DFT results

rhombohedral BeZnSe2 (space group R3m, rhombohedral), +0.5% (0001) biaxial strain; r²SCAN; volume: 20.1 Å³/atom